N12 predicts that Zr2NiP2 (P63/mmc) has a density of states within about 0.2 eV of the Fermi level of 0.184 states/eV per atom.
HSE06 hybrid DFT predicts that the (100) surface plane of Hf1 P1 V2 (Cmcm) (8.3 Å thin film) has a density of states within about 0.2 eV of the Fermi level of 0.525 states/eV per atom.
HSE06 hybrid DFT predicts that Ag1 Pd1 Sc1 (Cmcm) has a density of states within about 0.2 eV of the Fermi level of 0.375 states/eV per atom.
r2SCAN+D3(BJ)+SOC predicts that the (100) surface plane of Ba1 Ga3 Pt1 (I4mm) (6.7 Å thin film) has a density of states within about 0.2 eV of the Fermi level of 0.604 states/eV per atom.
r2SCAN+SOC predicts that the (100) surface plane of Ag4 Au1 In1 (Cmmm) (6.1 Å thin film) (remark: doubtful) has a density of states within about 0.2 eV of the Fermi level of 0.295 states/eV per atom.
DFT (PBEsol) gives the (10-10) surface plane of Co2 Fe3 Pt1 (P-3m1) (7.0 Å thin film) a density of states within about 0.2 eV of the Fermi level of 0.820 states/eV per atom and a spin polarisation near the Fermi level of -61.36 %.
vdW-DF-cx predicts that Au3 Cu2 (C2/m) has a density of states within about 0.2 eV of the Fermi level of 0.286 states/eV per atom.
DFT (PBEsol) predicts that the (110) surface plane of Ag1 Sr5 Zn4 (P4/mmm) (5.4 Å thin film) (remark: doubtful) has a density of states within about 0.2 eV of the Fermi level of 0.805 states/eV per atom.
AM05 gives a thin (110)-oriented layer of Nb1 Si1 Ta1 (~9 Å thick ({112} of the parent tetragonal lattice)) a density of states within about 0.2 eV of the Fermi level of 0.741 states/eV per atom.
OFR2 gives the (11-20) surface plane of Ag1 Ba1 Pd1 Zn1 (R3m) (6.7 Å thin film) a density of states within about 0.2 eV of the Fermi level of 0.374 states/eV per atom.
r2SCAN+D3(BJ) predicts that the (100) surface plane of B2 C1 Y1 (Pbam) (6.7 Å thin film) has a density of states within about 0.2 eV of the Fermi level of 0.144 states/eV per atom.
r2SCAN meta-GGA predicts that Co1 F4 Rb2 (I4/mmm) has a density of states within about 0.2 eV of the Fermi level of 0.613 states/eV per atom, a spin polarisation near the Fermi level of -100 % and a largest spin moment on one atom of 2.749 μB.